## Ge(100)-(2×1), with one OH and one H on each dimer, and every OH on the same side of the row, surface O atom (bonded to H and Ge, and to Mg of the adsorbate; 0.1 Å below the adsorbate-free surface's top heavy atom) beside the adsorbed product of the step O-H* + MgCp2 → O-Mg(C5H5)* + CpH, coverage 0.78 per nm²
r2SCAN ΔSCF on r2SCAN+rVV10 geometries results
remark: its lab check passed, but had no case like this; the product may have lower forms
BE(O 1s) relative to E_vac of the surface prior to adsorption (single-line experimental calibration): 537.04 eV

## Ru(0001), with a full layer of H in fcc hollows, C atom (in a molecule with no bond to the surface; bonded to 3 H and Si; one of 3 alike) of intact adsorbed SiMe3(NMe2), coverage 0.99 per nm²
r2SCAN ΔSCF on r2SCAN+rVV10 geometries results
remark: its lab check passed, but had no case like this; the hole is probably overscreened in this small cell
BE(C 1s) relative to the Fermi edge with single-line experimental calibration: 283.76 eV

## interstitial H near the Si3N4/Si(111) interface, amorphous Si3N4 layer, 1.3 Å away from interface 2, bonded to 1 nitrogen atom(s) when the charge is +1 and 1 when it is -1
HISS results
remark: one site in one model; its rebonding leaves an atom further out short of a bond; the H stays a proton, with its electrons on the stack's own atoms; the same calculation in HSE06 missed its lab check
ε(+1/0) − E_VBM, Si: 1.09 eV

## amorphous phase of In-Ga-Zn-O with 4:1:1 cation stoichiometry, O atom (bonded to 4 In at 2.10 to 2.22 Å), pristine structure from quench run 7
HSE06 on r2SCAN geometries results
remark: such values missed their lab check; a learned potential made the glass; the sign means little, as η is near 1
C_Q (e²qQ/h) of ¹⁷O: -2.24 MHz

## amorphous phase of In-Ga-Zn-O with 5:1:3 cation stoichiometry, Zn atom (neighbours O at 1.87, 1.87 and 1.98 Å; nearest metal In at 3.12 Å; 2.34 Å from the defect) at an O vacancy (charge +2; the missing O was bonded to 1 In and 3 Zn; nearest metals Zn at 2.2 Å, In at 2.2 Å, Zn at 2.3 Å, Zn at 2.3 Å and In at 2.8 Å)
HSE06 ΔSCF on r2SCAN geometries results
remark: not checked against measurements; a learned potential made the glass; without the cell's charged background, about 0.2 eV higher per unit of positive charge
Zn 2p BE shift vs. mean Zn BE of the defect-free film: 0.72 eV

## CF3C(O)CCO* → CC(CF3)O* + CO* on Rh(100)
r2SCAN+rVV10//rev-vdW-DF2 results
remark: not checked against measurements
energy change of the surface reaction, each species adsorbed on its own: -0.74 eV

## an extra Mo atom in amorphous ZrSiO4, charge +2, Fermi level at mid-gap, mean over cells' lowest sites
HSE06 on r2SCAN geometries results
remark: not checked against measurements; a learned potential made the glass
insertion energy relative to an isolated Mo atom: -4.44 eV

## ZnO (No. 186), substitutional Na on the Zn site at a pure-edge threading dislocation (b = a), Burgers vector 1/3⟨11-20⟩, line along [0001], glide plane (1-100), core structure: 8 ring, one defect per 10.4 Å of line
dielectric-dependent r2SCAN hybrid on r2SCAN geometries results
remark: the same calculation in r2SCAN missed its lab check in Si
dislocation binding energy of the defect with charge -1, positive if attractive: 0.99 eV

## bilayer of GaSe-type GaInS2 (S-In-Ga-S from the bottom) on SnSe2 sliding from AbC AccA to AbC BaaB stacking, sites labeled bottom to top, uppercase for anions and lowercase for cations, strained to the same lattice parameter
optB86b-vdW results
remark: not checked against measurements
lattice constant: 3.774 angstrom
Δ(V_vac,top − V_vac,bottom): -37.2 mV
magnitude of ΔP_2D/2 on switching (out-of-plane dipole per unit area): 0.165 pC/m

## a-InGaZnO4 obtained at a quenching rate of 270 K ps⁻¹, Zn atom (bonded to 4 O; 3.75 Å from the defect) at interstitial H (charge -1; as a hydroxyl; nearest metals Zn at 2.3 Å, Zn at 2.4 Å, In at 3.0 Å, Ga at 3.0 Å and In at 3.0 Å)
r2SCAN results
remark: not checked against measurements; a learned potential made the glass; metals trap two of the electrons, and in HSE06 such forms are almost never as stable as charge +1; without the cell's charged background, about 0.2 eV higher per unit of positive charge; with the core hole its sign may differ
initial-state chemical shift of the Zn 1s binding energy from its mean in the defect-free film: -0.11 eV
Zn 1s binding energy shift without final-state effects, relative to the same atom in the absence of the defect: -0.11 eV

## hydroxylated α-cristobalite SiO2(101) (single silanols, 4.9 OH/nm²), O atom (in a molecule with no bond to the surface; bonded to C and Si; accepting an H bond from O; one of 2 alike) of intact adsorbed SiHMe(OEt)2, at a coverage of 0.61/nm²
PBEsol ΔSCF on r2SCAN+rVV10 geometries results
remark: its lab check passed, but had no case like this
BE(O 1s) relative to E_vac of the surface prior to adsorption (single-line experimental calibration): 538.26 eV
oxygen 1s core-electron binding energy shift (ΔCEBE) from the same level in the substrate: 0.32 eV

## amorphous phase of Nb2O5, reaction Nb-O + CH3OH → Nb-OCH3 + H-O of one molecule with one Nb-O bond, for cleavage of one 2.05 Å bond selected for a low transition-state energy, where the attacked Nb has 6 O neighbors and the departing O has 2 Nb neighbors, with an Nb–O–Nb angle of 135°
PBE0-D3(BJ) on r2SCAN+rVV10 geometries results
remark: the same calculation in r2SCAN+rVV10 missed its lab check on reaction energies; a learned potential made the glass; the search is unsure in glasses with a metal; the attacked bond doesn't fully break
energy of reaction from the separated gas molecule and glass, negative when energetically favored: -0.13 eV